| Crystal | Space group | Case | Theory | Result |
|---|---|---|---|---|
| Br6GeZn | R3 | ultrathin sheet, 3L | PBE+D3(BJ) | average nearest-neighbor distance ⟨dNN⟩ 2.525 Å; thickness between the outermost atoms 15.29 Å; average interlayer spacing 6.172 Å |
| ScAlO3 | R3c | (11-20) surface, 5.1 Å film | GGA-PBE | average nearest-neighbor distance ⟨dNN⟩ 1.880 Å; slab thickness d between the centres of the outermost atoms 4.156 Å; minimum interatomic distance 1.784 Å |
| GdGe2Y(010) surface | Amm2 | thickness t = 4.3 Å | GGA-PBEsol | average nearest-neighbor distance ⟨dNN⟩ 2.731 Å; slab thickness d between the centres of the outermost atoms 3.708 Å; minimum interatomic distance 2.562 Å |
| rutile O2Ti(001) surface | - | thickness t = 4.4 Å | GGA-PBEsol | average nearest-neighbor distance ⟨dNN⟩ 1.864 Å; slab thickness d between the centres of the outermost atoms 2.855 Å; minimum interatomic distance 1.846 Å |
| MgO2Zn(110) surface | P4/mmm | thickness t = 4.2 Å | GGA-PBEsol | average nearest-neighbor distance ⟨dNN⟩ 2.108 Å; slab thickness d between the centres of the outermost atoms 2.254 Å; minimum interatomic distance 2.096 Å |
| Li2NbO6Ta(010) surface | Amm2 | thickness t = 6.6 Å | GGA-PBEsol | average nearest-neighbor distance ⟨dNN⟩ 1.866 Å; slab thickness d between the centres of the outermost atoms 6.076 Å; minimum interatomic distance 1.816 Å |
| AlAsBiGa(11-20) surface | R3m | thickness t = 8.4 Å | LDA | average nearest-neighbor distance ⟨dNN⟩ 2.504 Å; slab thickness d between the centres of the outermost atoms 7.472 Å; minimum interatomic distance 2.429 Å |
| C49 HfSi2 | Cmcm | (110) surface, 7.1 Å film | GGA-PBE | average nearest-neighbor distance ⟨dNN⟩ 2.521 Å; slab thickness d between the centres of the outermost atoms 5.932 Å; minimum interatomic distance 2.398 Å |
| β-Sn(100) surface | I4_1/amd | thickness t = 14.8 Å | GGA-PBE | average nearest-neighbor distance ⟨dNN⟩ 3.029 Å; slab thickness d between the centres of the outermost atoms 11.89 Å; minimum interatomic distance 3.024 Å |
| fluorite-type Al2Cu(110) surface | - | thickness t = 12.3 Å | GGA-PBE | average nearest-neighbor distance ⟨dNN⟩ 2.505 Å; slab thickness d between the centres of the outermost atoms 10.28 Å; minimum interatomic distance 2.502 Å |
| Al2Co(11-20) surface | P-3m1 | thickness t = 6.9 Å | GGA-PBEsol | average nearest-neighbor distance ⟨dNN⟩ 2.384 Å; slab thickness d between the centres of the outermost atoms 5.611 Å; minimum interatomic distance 2.337 Å |
| InN6Sc5(010) surface | Cmmm | thickness t = 13.7 Å | GGA-PBE | average nearest-neighbor distance ⟨dNN⟩ 2.217 Å; slab thickness d between the centres of the outermost atoms 11.59 Å; minimum interatomic distance 2.167 Å |